Computed values

- Sc4CoPd2Ag (R-3m): DFT (r2SCAN) plasma frequency 2.87 eV, RMS Fermi velocity 3.31 ×10⁵ m/s, ρ0λ product 21.2 ×10⁻¹⁶ Ω m², smallest intraband plasma frequency 2.10 eV, ωp,max 3.19 eV, ρλ product along the best axis 17.5 ×10⁻¹⁶ Ω m²
- EuRhAl4Si2 (P4/mmm): DFT (r2SCAN) plasma frequency 3.27 eV, RMS Fermi velocity 5.07 ×10⁵ m/s, ρ0λ product 26.1 ×10⁻¹⁶ Ω m², smallest intraband plasma frequency 2.93 eV, ωp,max 3.42 eV, ρλ product along the best axis 24.2 ×10⁻¹⁶ Ω m²
- RhZn5 (Cmmm): DFT (r2SCAN) plasma frequency 6.63 eV, RMS Fermi velocity 9.16 ×10⁵ m/s, ρ0λ product 10.5 ×10⁻¹⁶ Ω m², smallest intraband plasma frequency 5.83 eV, ωp,max 7.73 eV, ρλ product along the best axis 7.95 ×10⁻¹⁶ Ω m²
- CuAgZn3 (Pnma): DFT (r2SCAN) plasma frequency 8.06 eV, RMS Fermi velocity 12.7 ×10⁵ m/s, ρ0λ product 9.99 ×10⁻¹⁶ Ω m², smallest intraband plasma frequency 7.81 eV, ωp,max 8.43 eV, ρλ product along the best axis 9.27 ×10⁻¹⁶ Ω m²